DFT results

Task: estimate the r2SCAN result for La₄Zn₂Al (space group R-3m).
Answer: formation energy -0.24 eV/atom

Q: What does PBEsol give for Ba₄SrPbN₂Bi₂ (space group Cmmm)?
A: The formation energy is -0.69 eV/atom.

Task: estimate the RPA@r2SCAN result for Sr2RuRhO6 (space group R-3).
Answer: formation energy -1.88 eV/atom

Q: What does r2SCAN give for HfZr5C6 (space group P6/mmm)?
A: The formation energy is -0.23 eV/atom.

Task: estimate the PBEsol result for CeCdPO (space group R-3m).
Answer: formation energy -1.71 eV/atom

Task: estimate the AM05 result for TiCo₄Al₃ (space group I4/mmm) (remark: doubtful: it includes the strain energy of another functional's geometry).
Answer: formation energy -0.62 eV/atom

Q: What does MS-B86bl give for IrPt₄Ag₃ (space group P3m1) (remark: doubtful: it includes the strain energy of another functional's geometry)?
A: The formation energy is 0.12 eV/atom.

Task: estimate the r2SCAN result for Fe2In (space group P-3m1).
Answer: formation energy 0.15 eV/atom

Q: What does WC give for MgZnSe₂ (space group P4/mmm)?
A: The formation energy is -0.89 eV/atom.

Task: estimate the r2SCAN result for perovskite LuGaO₃.
Answer: formation energy -3.00 eV/atom

Q: What does optPBE-vdW give for As₄SeS (space group P-3m1)?
A: The formation energy is -0.04 eV/atom.

Task: estimate the HSE06 result for SnSi3Te8 (space group C2).
Answer: formation energy -0.12 eV/atom

Q: What does r2SCAN give for Sc₄CSeS₂ (space group Cccm)?
A: The formation energy is -1.73 eV/atom.

Task: estimate the r2SCAN result for LiNbWO₆ (space group P-42₁m).
Answer: formation energy -2.62 eV/atom

Q: What does HSE06 give for Nb₂Rh₂AlSb (space group I-42d)?
A: The formation energy is -0.76 eV/atom.

Task: estimate the r2SCAN result for Cd2Al3 (space group P-3m1).
Answer: formation energy 0.33 eV/atom